We ran hybrid DFT (HSE06) on a neutral magnesium vacancy (V_Mg) in Pd₃ScMg₂ in No. 123 (48-atom supercell, elemental reference states) (remark: doubtful: it includes the strain energy of another functional's geometry) and found that its formation energy is 2.21 eV. When neutral antisite calcium on the lead sublattice (Ca_Pb) in Pb₃Ca in No. 221 (32-atom simulation cell, Ca-rich chemical potentials) is calculated with SCAN+rVV10 (remark: doubtful: it includes the strain energy of another functional's geometry), the formation energy is -1.22 eV. We ran r²SCAN+rVV10 on a neutral Te vacancy (site 3 of 3) in Ti2Mo2S5Te3 in P3m1 (36-atom cell) and found that its DOS within ~0.4 eV of EF is 0.520 states/eV per atom. We ran PET-MAD-S 1.6 (machine-learned potential) on the (100) surface of TiBi2 in Fddd (7.2 Å film) and found that its γ_surf is 0.77 J/m^2. When neutral antisite phosphorus on the palladium sublattice (P_Pd) in Pd₂SrGeP in No. 107 (25-atom supercell, elemental reference states) is calculated with SG4 (remark: doubtful: it includes the strain energy of another functional's geometry), the formation energy is 1.56 eV. We ran MACE-MPA-0 (machine-learned potential) on the (010) surface of CoGa2 in Fddd (4.3 Å film) and found that its γ_surf is 1.30 J/m^2. We ran hybrid DFT (HSE06) on a neutral magnesium vacancy (V_Mg) (site 1 of 3) in Cd₃Mg₃S₅Se in No. 6 (supercell of 24 atoms) and found that its calculated largest gap near EF is 1.633 eV, its calculated energy gap between occupied and unoccupied states is 0.000 eV and its largest atomic spin magnetic moment is 0.441 μ_B. We ran DFT (r2SCAN) on manganese-site gallium (Ga_Mn) in CrMnF₅ in No. 15 (site fraction 1/4) (remark: doubtful: the result may have an error that comes from the set-up or the analysis) and found that its average distance from the impurity site to the 7 nearest atoms is 2.101 Å. When a neutral Zr-on-Hf antisite in Hf3ZrN in Pm-3m (35-atom cell) is calculated with mBEEF, the DOS within ~0.4 eV of EF is 0.816 states/eV per atom. When HgZn₂Au₂Y₂ in No. 12 is calculated with r²SCAN+SOC, the DOS within ~0.4 eV of EF is 0.487 states/eV per atom. We ran HSEsol on the (100) surface of AuSn5P4 in I4/mmm (5.9 Å film) (remark: doubtful: it includes the strain energy of another functional's geometry) and found that its γ_surf is 0.76 J/m^2. We ran HISS+SOC on AuLiC₂ in No. 187 and found that its calculated lowest direct band-gap energy E_dir is 2.603 eV.